First-principles data

Q: What does ωB97M-V//ωB97X-D3(BJ) give for gaseous BH3(NH3) (name: amminetrihydridoboron)?
A: The energy of the relaxed cation relative to the cation at the neutral geometry is -1.47 eV.

Task: estimate the HSE06-D3(BJ)//r²SCAN+rVV10 result for the etch step (*O)3Si(CH3) + HCl(g) → (*O)3SiCl + CH4(g) (HCl replacing CH3) on a-SiO₂ surface at a coverage of 4.1 Si-CH₃ nm⁻² (Si center with bond distances of 1.61, 1.64 and 1.66 Å to O and 1.84 Å to C before reaction, 1.84 Å bond cleaved, 1.45 nm² simulation cell) (remark: r2SCAN+rVV10 missed its lab check on barriers; may include the release of crowding strain; one patch of a glass that a learned potential made; one site of one small amorphous model).
Answer: E_a (from the adsorbed state) 2.27 eV, transition-state energy minus the sum of the isolated reactant energies 1.87 eV and ΔE‡_rev (adsorbed products → TS) 3.10 eV

Q: What does B3LYP-D4/C-PCM give for the second transition state in the aqueous cleavage of the Ge-Ge bond of Ge(OH)3-GeH3 (a cluster model of germanium) by F⁻ (3 further explicit waters, etchant at 1 mol/L, associative path; at this point: Ge-Ge breaks)?
A: The distance between the central Ge and the leaving Ge is 3.451 Å and the imag. freq. (abs. value) is 87 cm-1.

Q: What does r²SCAN-D4/SMD//B3LYP-D4 with 12 explicit outer waters give for the acid dissociation [W(OH)₄(H₂O)₂] ⇌ [W(OH)₅(H₂O)]⁻ + H⁺ in water (remark: the same calculation in ωB97M-V/SMD missed its lab check; the method's mean absolute error on like measurements is 2.6 log units)?
A: The pKa value at 25 °C is 6.1.

Q: What does r²SCAN+rVV10 give for defective SrTiO₃ in the perovskite structure with 1 O vacancy and 2 Ti-site Ga per 8 f.u. (lowest arrangement found, stress-free, space group Pmm2, pseudocubic axes a ≤ b ≤ c) (remark: not checked against measurements; its symmetry isn't settled; omits the quantum motion that keeps real SrTiO3 non-polar; includes local shifts around the defects)?
A: The mean Ti polar displacement along the a axis is 0.010 Å, the average b-axis polar displacement of titanium atoms is 0.000 Å and the polar displacement parallel to c averaged over titanium sites is 0.000 Å.

Q: What does r2SCAN give for polar orthorhombic (Pca21) Hf0.5Zr0.5O2 with La on 12.5% of the cation sites, Si on 6.25% of the cation sites and compensating vacancies on 3.12% of the O sites (stress-free, one quasi-random Hf13Zr13La4Si2O62 cell) (remark: the polar phase is strongly distorted)?
A: The mean static dielectric constant at fixed strain is 25.6, the ε_a at fixed strain (static, long axis) is 24.8, the clamped static relative permittivity along b is 24.7 and the ε_c at fixed strain (static, polar axis) is 27.3.

Q: What does LAK give for Ni2ZrSn in Fm-3m (r2SCAN structure)?
A: The ρ₀λ product (constant mean free path approximation) is 14.2 ×10⁻¹⁶ Ω m².

Task: estimate the LAK on r²SCAN geometries result for an O atom (neighbours Ga at 1.81 Å (which has 3 O), Ga at 1.89 Å (4 O), In at 2.20 Å (5 O); 3.29 Å from the defect) at an O vacancy (charge +1; the missing O was bonded to 2 In and 1 Ga; nearest metals In at 1.8 Å, Ga at 2.0 Å, Zn at 3.0 Å, In at 3.1 Å and Ga at 3.4 Å) in amorphous InGaZnO4 of low density (4.75 g/cm³) (remark: not checked against measurements; a learned potential made the glass; this form is never the stable one in HSE06).
Answer: A_iso(¹⁷O) -28.3 MHz, smallest-magnitude ¹⁷O A-tensor principal component -16.3 MHz, intermediate-magnitude principal value of the ¹⁷O hyperfine tensor -16.6 MHz and oxygen-17 principal hyperfine parameter A of largest magnitude -52.1 MHz

Q: What does r²SCAN+rVV10 give for a free-standing (0001) film of 9 cation layers cut from layered hexagonal (P63/mmc) AlN (indexed on a 3.3 × 3.3 × 4.1 Å cell, bare) (remark: the same calculation in HSE06 missed its lab check; the k-mesh can miss a band edge)?
A: The ionisation energy from the bulk band edge (mean of both faces) is 5.04 eV.

Q: What does collision theory for hard spheres 5 Å across give for the gas-phase reaction in which SiH₂Cl₂ adds oxidatively to the acetylacetonato complex Ir(acac)(CO) to produce Ir(SiH₂Cl)(acac)Cl(CO) (acac: acetylacetonate) (remark: not checked against measurements; no saddle was found, and the real rate may be far lower; may be far slower at low pressure)?
A: The upper limit to log₁₀ k at 100 °C (high-pressure limit, k in cm³ molecule⁻¹ s⁻¹) is -9.6, the upper limit to log₁₀ k at 200 °C (high-pressure limit, k in cm³ molecule⁻¹ s⁻¹) is -9.5, the upper limit to log₁₀ k at 300 °C (high-pressure limit, k in cm³ molecule⁻¹ s⁻¹) is -9.5 and the upper limit to log₁₀ k at 400 °C (high-pressure limit, k in cm³ molecule⁻¹ s⁻¹) is -9.5.

Task: estimate the binary-encounter-Bethe (BEB) theory on Hartree-Fock orbitals with an ωB97M-V threshold result for gaseous IrH2F2 (name: difluorodihydridoiridium) (remark: not checked against measurements; Hartree-Fock's electronic state may differ from DFT's).
Answer: electron collisional ionisation rate coefficient in a Maxwellian plasma with kT_e = 2 eV 5.4e-17 m³/s, electron collisional ionisation rate coefficient in a Maxwellian plasma with kT_e = 3 eV 6.1e-16 m³/s, electron collisional ionisation rate coefficient in a Maxwellian plasma with kT_e = 5 eV 5.6e-15 m³/s and electron collisional ionisation rate coefficient in a Maxwellian plasma with kT_e = 10 eV 3.8e-14 m³/s

Task: estimate the r2SCAN result for a free-standing 0.62 nm thick (111) film of NiSi2 in Fm-3m (6 atomic layers, both faces Si-terminated and cut 0.78 Å above the next Ni layer, with 8 Cl atoms/nm² adsorbed in an ordered layer on the top face).
Answer: adsorbate height h_Cl measured from the film's topmost atom 2.05 Å and d_min(Cl_ads–Si) 2.05 Å

Q: What does ωB97M-V//r²SCAN+rVV10 give for (cyclopentadienyl)trimethoxohafnium adsorbed on a full inhibitor layer of bis(dimethylamino)dimethylsilane (bound by SiMe2(NMe2)2 + H* → SiC4H12N* + C2H7N; 1.7 per nm²), less one molecule per cell, on amorphous HfO₂ with 6.7 OH/nm² (in-plane cell area 1.19 nm²) (remark: not checked against measurements; one patch of a glass that a learned potential made)?
A: The molecular ΔE_ads (negative for binding) is -2.23 eV.

Q: What does ωB97X-D3(BJ) give for the gas-phase abstraction reaction of ZrCl₄ with CH₃ to give ZrCl₃ and CH₃Cl?
A: The reacting Zr-Cl bond length in reactant 1 is 2.31 Å, the MBO(Zr–Cl) for the reacting bond in the first reactant is 1.12 and the q_Hirshfeld(Zr) in the first reactant is 0.63 e.

Task: estimate the CCSD(T)-corrected RPA+rSE//r²SCAN+rVV10 result for H2O adsorbed on Si(111), with one OH on each top Si atom (coverage 0.87 per nm², intact) (remark: not checked against measurements; an idealized termination).
Answer: adsorbate binding energy E_b (more negative = stronger binding) -0.73 eV

Q: What does detailed balance with unit sticking on RPBE//rev-vdW-DF2 give for MoCl₅ on the Si-terminated (110) surface of Mo₃Si (remark: the same calculation in rev-vdW-DF2 missed its lab check on binding energies)?
A: The common logarithm of the desorption rate coefficient k_des in s⁻¹ at 200 °C is -2.1, the common logarithm of the desorption rate coefficient k_des in s⁻¹ at 300 °C is 1.5 and the common logarithm of the desorption rate coefficient k_des in s⁻¹ at 400 °C is 3.9.

Q: What does PBEsol give for sulfur on the ruthenium site at the prism-plane a-type edge dislocation in Ru in P6₃/mmc (dislocation with 1/3⟨11-20⟩ Burgers vector on the (11̄00) slip plane, line sense along [0001], supercell length 8.5 Å per defect along the line)?
A: The d_NN(S) in the bulk is 2.33 Å and the Löwdin charge of S in the bulk is -0.01 e.

Task: estimate the r²SCAN-D4//ωB97X-D3(BJ) result for the gas-phase dissociation HfPhCl3 → HfCl3 + Ph (remark: not checked against measurements).
Answer: energy required to break the bond at T = 0 K 3.63 eV

Task: estimate the RPBE//r²SCAN+rVV10 result for 4H-SiC(0001), with one H on each top Si atom, after adsorbing 2.0 H per nm² (0.98 nm² slab cell) (remark: a rebuilt layer, which a real surface needn't reach; on the hexagonally stacked one of this polytype's two terraces; r2SCAN+rVV10 missed its lab check on level shifts).
Answer: ΔV_vac relative to the unmodified surface, referenced to the bulk-like potential in the slab interior -0.07 eV

Task: estimate the optB88-vdW//PBE0-D3(BJ) result for the gas-phase reaction Mo2O4F4 → 2 MoO2F2 (remark: not checked against measurements).
Answer: enthalpy of dissociation at 298 K 40.6 kJ mol⁻¹

Task: estimate the LAK on r²SCAN geometries result for a Zn atom (neighbours O at 1.86, 1.93 and 2.12 Å; nearest metal In at 2.89 Å; 1.92 Å from the defect) at an O vacancy (charge +1; the missing O was bonded to 2 In and 2 Zn; nearest metals Zn at 1.9 Å, In at 2.0 Å, In at 2.1 Å, Zn at 2.3 Å and Zn at 3.1 Å) in amorphous In-Zn oxide (In:Zn = 1:1) (remark: a learned potential made the glass; it may ionize in a larger cell; this form is never the stable one in HSE06).
Answer: spin-up minus spin-down s-electron count in the atomic PAW sphere 0.025 electrons, p-orbital spin population in the atom's PAW sphere 0.036 electrons and spin-up minus spin-down d occupation in the atom's PAW sphere 0.013 electrons

Task: estimate the transition-state theory on ωB97M-V//r²SCAN+rVV10 result for tricarbonyl(trimethylenemethane)ruthenium adsorbed on a full inhibitor layer of acetic acid (bound by AcOH + NH2* → C2H3O2* + NH3; 4.3 per nm²), less one molecule per cell, on amorphous Si3N4 with 4.3 NH2 and 4.3 NH per nm² (1.16 nm² cell, gas at 10 Pa) (remark: not checked against measurements; one patch of a glass that a learned potential made; the slab has a lower form; with estimated vibrations).
Answer: log10 θ_eq of the intact molecule at 250 °C, neglecting reactions -7.5

Task: estimate the r²SCAN+rVV10 result for the ligand transfer F* + SiHCl(CH3)2 → Cl* + SiHF(CH3)2, which hands Cl to a top Zr atom (originally bonded to 5 F and 3 O) on fluorinated monoclinic ZrO2(-111), with 18.0 F per nm² (1.33 nm² cell) (remark: this method missed its lab check on barriers; a lower path may exist; includes a rearrangement after desorption; the starting site has a lower form; the surface is metastable, as it has a lower form).
Answer: overall energy barrier, desorption included (largest energy rise from any state to any later state) 1.61 eV

Task: estimate the ωB97M-V/SMD//B3LYP-D4 result for the aqueous cleavage of the Si-N bond of Si(NH2)2F-NHSiH3 (a cluster model of silicon nitride) by water (2 further explicit waters, in pure water, associative path) (remark: this method missed its lab check).
Answer: relative Gibbs energy of the pre-reactive complex (25 °C, separated reactants as zero) 18.2 kJ mol⁻¹, ΔG_TS1 relative to the sum of the isolated reactants (Si–O bond making, T = 25 °C) 40.2 kJ mol⁻¹, ΔG(INT1, adduct) at 25 °C relative to separated reactants 39.2 kJ mol⁻¹, free energy of the second transition state (3 hydrogen transfers) with respect to the isolated reactants at 25 °C 67.5 kJ mol⁻¹, ΔG(separated reactants → adduct Int2) at 25 °C -26.7 kJ mol⁻¹ and ΔG(INT3, adduct) vs. separated reactants at 25 °C 34.3 kJ mol⁻¹

Q: What does r2SCAN give for an In atom (bonded to 5 O; 3.12 Å from the defect) at interstitial H (charge +1; as a hydroxyl; nearest metals In at 2.6 Å, In at 2.6 Å, Ga at 2.7 Å, In at 3.1 Å and Zn at 3.2 Å) in amorphous phase of In-Ga-Zn-O with 10:1:1 cation stoichiometry (remark: such values missed their lab check, which had only other elements; a learned potential made the glass)?
A: The ¹¹⁵In C_Q is 116 MHz and the quadrupolar asymmetry parameter η_Q is 0.09.

Q: What does r²SCAN-D4//ωB97X-D3(BJ) give for gaseous Bi(SiH3)2 (name: bis(silyl)bismuth) (remark: not checked against measurements)?
A: The IE_v is 7.81 eV, the adiabatic ionization potential is 7.61 eV, the EA_vert is 1.70 eV, the electron affinity E(optimized neutral) − E(optimized anion) is 1.87 eV and the vertical electron detachment energy of the anion is 1.98 eV.

Q: What does PBEsol on rescaled r²SCAN geometries give for a freestanding 0.75-nm-thick (100)-oriented thin film of AlRu in Pm3̄m (5 atomic layers, Al-terminated on both sides, ordered Cl adlayer of 5.6 atoms/nm² on the top surface, T = 300 K, transport along [010]) (remark: not checked against measurements)?
A: The conductance per unit width in the ballistic limit is 5.92 G₀/nm, the ballistic conductance per unit area is 0.616 ×10¹⁵ S/m², the (G_bal/A)/(G_bal/A)_bulk is 0.481, the fraction of bulk conductivity at the same constant scattering time is 0.440 and the ballistic conductance relative to the clean film along the same crystal direction is 1.21.

Task: estimate the scalar-relativistic MP2 result for an isolated neutral B–Xe atom pair (collision: head-on, energy: CM frame, electronic state: lowest found) (remark: not checked against measurements).
Answer: minimum approach distance at an energy of 3000 eV 0.2592 Å

Task: estimate the PBE0-D3(BJ)/SMD//B3LYP-D4 result for the aqueous cleavage of the Si-O bond of Si(OH)-O at a corner of the cube Si8O12, whose other corners bear H (a cluster model of SiO2) by F⁻ (3 further explicit waters, etchant at 1 mol/L, associative path) (remark: this method missed its lab check; B3LYP-D4 and ωB97M-V disagree, so the saddle may be misplaced).
Answer: activation free energy at 25 °C (largest rise from the reactants or any earlier minimum) 119.0 kJ mol⁻¹ and log10(k_Eyring/s⁻¹) per bond at 25 °C with 1 mol/L etchant -8.1

Q: What does RPBE on r²SCAN geometries give for Co dissolved in Zr in P6₃/mmc (remark: the same calculation in r2SCAN missed its lab check; this route is in doubt)?
A: The equilibrium activation energy for diffusion by the interstitial mechanism, relative to its most stable site is 0.35 eV.

Q: What does transition-state theory on optB88-vdW//r²SCAN+rVV10 give for the reaction O-H* + SiH2Cl2 → O-SiH2Cl* + HCl on amorphous Al₂O₃ with 7.2 OH/nm² (in-plane cell area 1.11 nm², pressure of the gas 10 Pa) (remark: r2SCAN+rVV10 missed its lab check on sticking probabilities; includes a surface proton's move; one patch of a glass that a learned potential made; other bonds change too; the saddle covers only part of the step; the slab has a lower form)?
A: The Arrhenius activation energy at 250 °C, relative to the adsorbed state is 0.19 eV and the log10(k/s⁻¹) from the adsorbed state at 250 °C is 10.9.

Task: estimate the LDA result for w-GaN:Lu with Lu at 33.3% of cation sites ((0001) thin film under -2% biaxial strain, one quasirandom Ga₃₂Lu₁₆N₄₈ supercell) (remark: not checked against measurements).
Answer: longitudinal sound velocity v_33^D 5.89 km/s